{"formula": "bare Cu(111)", "case": "C atom (bonded to 3 H and N; one of 2 alike) of intact adsorbed 1,3-dimethylimidazol-2-ylidene, coverage 1.14 per nm²", "xc": "r2SCAN on r2SCAN+rVV10 geometries", "Bader effective charge of carbon in the ground state [e]": 0.30}